{"formula": "MgSc2O4", "sg": "R3m", "xc": "DFT-PBE", "ρ [g/cc]": 3.40, "signed distance to the hull of all other phases (positive above) [meV/atom]": 103, "atomization energy per atom [eV/atom]": 6.37}
{"formula": "Hg2Sb2O7", "sg": "Fd-3m", "xc": "hybrid DFT (HSE06)", "computed band gap [eV]": 1.5}
{"formula": "Zr8Fe4B", "sg": "Fd-3m", "xc": "DFT-PBEsol", "remark": "the magnetic order is undecided", "maximum local magnetic moment [μ_B]": 0.49, "magnetization [T]": 0.00, "magnitude of the spin polarization at the Fermi level [%]": 0.0, "E(lowest non-FM order) − E(FM) [meV per magnetic atom]": 0.0}
{"formula": "IrO4V", "sg": "Pc", "xc": "DFT (r2SCAN)", "volume [Å^3/atom]": 10}
{"formula": "B5H21Mg3", "sg": "Cc", "xc": "DD-RSH-CAM", "computed DD-RSH-CAM direct–fundamental gap difference Eg,dir − Eg [eV]": 0.04}
{"formula": "LaOScSe2", "sg": "P2_1/m", "xc": "r²SCAN+rVV10", "formation energy [eV/atom]": -2.8}
{"formula": "vanadium(IV) oxide (VO2)", "sg": "R-3", "xc": "DFT (r2SCAN)", "maximum local magnetic moment [μ_B]": 1.37, "magnetization [T]": 0.00}
{"formula": "Ag2O4Pr", "sg": "I4_1/a", "xc": "DFT-PBE", "formation energy [eV/atom]": -1.3}
{"formula": "LiNaO7S2", "sg": "P1", "xc": "GW (G₀W₀@r²SCAN)", "computed band gap [eV]": 9.6}
{"formula": "Ca2FeIrO6", "sg": "P2_1/c", "xc": "r²SCAN+rVV10", "ρ [g/cc]": 6.29, "signed distance to the hull of all other phases (positive above) [meV/atom]": 6, "atomization energy per atom [eV/atom]": 5.55}
{"formula": "BrCl2Rb", "sg": "Pnma", "xc": "r²SCAN+rVV10", "volume [Å^3/atom]": 30}
{"formula": "FeCrI2F2", "sg": "I4122", "xc": "r²SCAN+U", "maximum local magnetic moment [μ_B]": 3.38, "magnetization [T]": 0.00, "E(lowest non-FM order) − E(FM) [meV per magnetic atom]": -12}